diamond cubic Si, defect pair of substitutional Ga and substitutional S, in its lowest form at each charge
functional: HSE06
Fermi level above E_V at which the stable charge state changes between +1 and 0, for a hydrostatic volume change of -1.5%: 0.944 eV
Fermi level above E_V at which the stable charge state changes between +1 and 0, for a hydrostatic volume change of +1.5%: 0.962 eV
defect level (+1/0) above E_v with -2% biaxial strain in the (001) plane, in the energetically preferred orientation: 0.805 eV
defect level (+1/0) above E_v with +2% biaxial strain in the (001) plane, in the energetically preferred orientation: 0.757 eV
Fermi level above E_V at which the stable charge state changes between +1 and 0, for the lowest-energy defect orientation at -1% strain under uniaxial stress along [110]: 0.864 eV
Fermi level above E_V at which the stable charge state changes between +1 and 0, for the lowest-energy defect orientation at +1% strain under uniaxial stress along [110]: 0.895 eV